DFT results

| Crystal | Space group | Case | Method | Remark | Result |
|---|---|---|---|---|---|
| [Mn(C6H6O7)(H2O)3] in aqueous solution | - | octahedral, sextet, ligand bound by 1 alcohol OH and 2 carboxyl O, protonated at carboxyl O and coordinated alcohol O; ligand, in any protonation state: citrate | B3LYP-D4/C-PCM with no outer waters | - | minimum Mn–O_carboxyl bond distance 2.099 Å; longest bonded Mn–O(carboxy) distance 2.175 Å; Mn–OH bond length to the ligand's alcohol group 2.287 Å; shortest Mn–O(water) distance 2.207 Å; longest Mn–O(aqua) distance 2.220 Å |
| Mo | Im-3m, cubic | decohesion at a (100) layer of silicon atoms substituting for molybdenum, 2.52 Si per nm² or 1 per 4 primitive cells of the plane, neutral cell, cut between atomic planes 1.58 Å apart | DFT (r2SCAN) | r2SCAN probably overstates the clean faces' magnetism | rigid decohesion energy at an opening of 0.25 Å 0.454 J/m²; rigid decohesion energy at an opening of 0.45 Å 1.168 J/m²; rigid decohesion energy at an opening of 0.6 Å 1.774 J/m²; rigid decohesion energy at an opening of 0.65 Å 1.978 J/m²; rigid decohesion energy at an opening of 0.9 Å 2.963 J/m²; rigid decohesion energy at an opening of 1.4 Å 4.542 J/m² |
| added Ta atom in a-Ir45Ta55 | - | relaxed from the largest voids, mean over sites | PBEsol on r2SCAN geometries | not checked against measurements; a learned potential made the glass; other atoms move most in some hops | E_sol at the saddle point of the easiest hop, referenced to bulk Ta 1.90 eV |
| α-Al2O3 (0001) (hydroxylated, bridging OH: 15.3 nm⁻²) | - | Al atom (in C4H13AlNO; bonded to H, O and N, and to 3 O of the surface) of the adsorbed product of the step O-AlH2(NEtMe2)* + H2O → O-AlH(OH)(NEtMe2)* + H2 (earlier: AlH3(NEtMe2) binds at O-H and loses H as H2), coverage 0.73 per nm² | HSE06 ΔSCF on r2SCAN+rVV10 geometries | its lab check passed, but had no case like this; the product may have lower forms | aluminum 2p3/2 core-electron binding energy shift (ΔCEBE) from the same level in the substrate -0.11 eV |
| the reaction Co(CO)3(NO)* → Co(CO)2(NO)* + CO* on Co/Si-terminated CoSi2(110) | - | - | harmonic transition-state theory on RPBE//rev-vdW-DF2 | the barrier may be far too high, as the path may not begin at the reactant's lowest pose; it probably has a faster way to split; the saddle is mainly another motion than the bond's breaking | lg(k_rev/s⁻¹) at 300 °C, site-normalised, unit coverages 0.7; log10 of the reactive uptake coefficient per gas-surface collision at T = 300 °C -4.2 |
| wurtzite AlN with substitutional Ca (2.08% of cations) and substitutional O (2.08% of anions) | - | stress-free, one quasi-random Al47CaN47O cell, uniform polarization reversal through the layered hexagonal structure | r2SCAN+rVV10 | - | mean anion displacement relative to the cations 1.171 Å; anion effective charge Z_eff averaged over its displacement -2.95 e |
| MFM capacitor at V = 0 (film: Pca21 Hf0.5Zr0.5O2 (001), both electrodes: TaN (111) with Ta termination) | - | 8 cation planes thick, ordered alloy, rock-salt TaN strained to fit the film, abrupt single-domain model, polarization counted from cubic fluorite, with 1/2 F added for each outermost cation at its top interface, at the top electrode | TASK on r2SCAN+rVV10 geometries | the same calculation in r2SCAN+rVV10 missed its lab check; an electrode reconstructed; includes any change in the interface's bonding | change in electron Schottky barrier height on polarization reversal (P away from minus toward the electrode) 0.72 eV |
| the reaction CH4* → CH3* + H* on Co/Si-terminated CoSi(100) precovered with 6.8 CH3 per nm² | - | 1.17 nm² cell | harmonic transition-state theory on rev-vdW-DF2 | this method missed its lab check on clean surfaces' barriers; the layer rearranges into a higher form than its reference, and a lower one may exist | lg(k_rev/s⁻¹) at 300 °C, site-normalised, unit coverages 11.2 |
| melt-quenched amorphous InGaZnO4 (quench rate 3 K/ps) | - | Ga atom (bonded to 4 O at 1.82 to 1.88 Å) (the higher in coupling of 2 such), defect-free, quenched sample 6 | LAK on r2SCAN geometries | such values missed their lab check; a learned potential made the glass | ⁷¹Ga quadrupole coupling constant (C_Q) 22.2 MHz |
| a-InGaZnO (In:Ga:Zn = 3:1:2) | - | O atom (neighbours Zn at 2.05 Å (which has 4 O), In at 2.08 Å (5 O), In at 2.13 Å (5 O), Zn at 2.21 Å (4 O); 2.48 Å from the defect) at an O vacancy (charge +2; the missing O was bonded to 2 In and 1 Zn; nearest metals Zn at 2.2 Å, In at 2.3 Å, In at 2.4 Å, Zn at 2.7 Å and In at 3.0 Å) | DFT (r2SCAN) | such values missed their lab check; a learned potential made the glass; includes a lasting rearrangement of the glass | ¹⁷O quadrupolar coupling constant C_Q -2.53 MHz; quadrupolar asymmetry parameter ηQ 0.50 |
| first transition state (TS1) for aqueous Ge-Si scission in the SiGe model cluster GeH2(SiH3)-SiH3 by HF in the presence of H3O⁺ | - | 3 further explicit waters, etchant at 1 mol/L, its parts already together, dissociative path; at this point: Ge-Si breaks and 2 H transfers | ωB97M-V/SMD//B3LYP-D4 | - | Ge–Si(leaving group) Wiberg bond index 0.47; IAO partial charge of the central Ge 0.27 e; IAO-derived partial atomic charge on the Si being displaced 0.63 e |
| bare (10-10) face of GaN | - | Si atom (bonded to 2 H and 2 I) of intact adsorbed SiH2I2, coverage 1.01 per nm² | r2SCAN on r2SCAN+rVV10 geometries | at best metastable, as a reacted form is lower; less sure, as electrons probably drifted into a level that the hole pulls down | Bader charge on Si in the core-hole state, including the charge of the hole 0.97 e; Bader electron gain ΔN of the adsorbate in response to core ionization (overestimates the transferred charge) 0.31 |
| Ge | - | (Bi_{Ge}–V_{Ge}) defect complex, in its lowest form at each charge | DD-r2SCAN | the spin is unsure | double acceptor level (1−/2−) above Ev 0.39 eV; pressure coefficient of ε(-1/-2) − EV 4 meV/GPa; linear pressure coefficient of E_CBM − ε(-1/-2) 44 meV/GPa |
| F_O defect in a-In-Ga-Zn-O with a cation ratio of In:Ga:Zn = 4:2:3 | - | at an O site originally bonded to Zn at 1.94 Å, In at 2.12 Å, In at 2.24 Å, In at 2.28 Å | hybrid DFT (HSE06) | a learned potential made the glass; not checked against measurements; one site in one model | Fermi level, counted upwards from the conduction band minimum, at which the ion takes two electrons and parts into a neutral O vacancy and a distant ion (charge +1) 0.50 eV |
| B on Si's site with added H near the interface of HfO2/SiO2 on Si0.75Ge0.25(001) strained to Si | - | 0.0 Å into the Si0.75Ge0.25 from interface 1, the upper (001) face of Si0.75Ge0.25 against SiO2 | hybrid DFT (HSE06) | one site in one model; not checked against measurements | energy change upon passivation, with atoms supplied by or released as H2 molecules and the Fermi energy at the center of the Si0.75Ge0.25 bandgap (negative when exothermic) -0.77 eV |
| conversion of aqueous [Mn(H3SiO4)(H2O)5]⁺ and H3SiO4⁻ into dissolved [Mn(H3SiO4)2(H2O)4] plus H2O | - | ligand, in any protonation state: silicate | r2SCAN-D4/SMD//B3LYP-D4 with no outer waters | the same calculation in ωB97M-V/SMD missed its lab check; the method's mean absolute error on like measurements is 10.1 log units | log stability constant (log₁₀ K) at 25 °C 9.7 |